DFT results

## AgBi₂S₃Br in P2₁/m
PBEsol results
minimum distance between any two atoms: 2.597 Å